DFT results

A Sn-on-Ga substitution ($\mathrm{Sn_{Ga}}$) in Rh$_{3}$NiGa$_{2}$ (space group P4/mmm, no. 123) (1 in every 8 substituted) was studied in r2SCAN, where its density of states N(E) averaged over approximately E$_{F}$ ± 0.4 eV equals 0.542 states/eV per atom, its spin polarization near the Fermi level equals -46.26 %, its total spin moment m$_{s}$ of the cell equals 6.464 μB and its highest spin magnetic moment among all atomic sites equals 0.979 μB.

Bi substituting for Mg in MgCu2O3 (space group Pmmn) (1 in 8) was studied in MS-PBEl, where its density of states N(E) averaged over approximately E$_{F}$ ± 0.4 eV equals 0.362 states/eV per atom.

Nb6MoRu (space group Pm-3) was studied in r2SCAN, where its density of states N(E) averaged over approximately E$_{F}$ ± 0.4 eV equals 0.945 states/eV per atom.

Ni substituting for Pt (11-fold site) in Pt2Si (space group P-62m) (5.56% Ni) was studied in optB88-vdW, where its density of states N(E) averaged over approximately E$_{F}$ ± 0.4 eV equals 0.221 states/eV per atom.

A neutral Zr self-interstitial ($\mathrm{Zr_{i}}$) in HfZrTiTe$_{6}$ (space group P3m1, no. 156) (simulation box of 36 atoms) was studied in optB86b-vdW, where its density of states N(E) averaged over approximately E$_{F}$ ± 0.4 eV equals 0.500 states/eV per atom.

Within HSE06, a neutral Pt-on-Al antisite defect ($\mathrm{Pt_{Al}}$) (next to 4 Pt and 3 Ru) in Ru$_{3}$Pt$_{4}$NiAl$_{4}$ (space group Cm, no. 8) (simulation box of 36 atoms) is found to have a density of states N(E) averaged over approximately E$_{F}$ ± 0.4 eV of 0.478 states/eV per atom.

Within HSEsol, Sc$_{3}$Si$_{5}$ (space group P31m, no. 157) (remark: doubtful: the average over energy may be far from the value at the Fermi level itself, and can even change the other way) is found to have a density of states N(E) averaged over approximately E$_{F}$ ± 0.4 eV of 0.306 states/eV per atom.

Within LDA, Hf$_{3}$TaSe$_{8}$ (space group P$\bar{3}$m1, no. 164) is found to have a density of states N(E) averaged over approximately E$_{F}$ ± 0.4 eV of 0.266 states/eV per atom.

A Si-on-Al substitution ($\mathrm{Si_{Al}}$) (site 1 of 2) in Ta$_{2}$Ru$_{5}$Al$_{3}$ (space group P$\bar{1}$, no. 2) (1 in every 9 substituted) was studied in r²SCAN+D3(BJ), where its density of states N(E) averaged over approximately E$_{F}$ ± 0.4 eV equals 0.314 states/eV per atom.

Within v2-sregTM, a neutral La vacancy ($\mathrm{V_{La}}$) (next to 2 Po and 4 Te) in La$_{4}$PoTe$_{3}$ (space group Pm$\bar{3}$m, no. 221) (simulation box of 32 atoms) is found to have a density of states N(E) averaged over approximately E$_{F}$ ± 0.4 eV of 0.652 states/eV per atom.

Ca$_{4}$Pt$_{8}$Al$_{5}$GaSi$_{2}$ (space group Cmm2, no. 35) (long dopant–dopant distance) was studied in r²SCAN+D3(BJ)-ATM, where its density of states N(E) averaged over approximately E$_{F}$ ± 0.4 eV equals 0.435 states/eV per atom and its pair interaction energy (negative = attractive) equals 0.002 eV.

Within r2SCAN, Ag$_{6}$Cu (space group Immm, no. 71) is found to have a density of states N(E) averaged over approximately E$_{F}$ ± 0.4 eV of 0.253 states/eV per atom.